{"compound": "tetragonal Ba2CuN2", "space_group": "I4/mmm, No. 139", "system": "(100)-oriented surface, 6.0 Å slab", "method": "HSE12s", "D(E) averaged from about 0.2 eV below to about 0.2 eV above EF [states/eV per atom]": 0.416}
{"compound": "trigonal Hf6CuAs2", "space_group": "P31m, No. 157", "method": "optB86b-vdW", "D(E) averaged from about 0.4 eV below to about 0.4 eV above EF [states/eV per atom]": 0.709}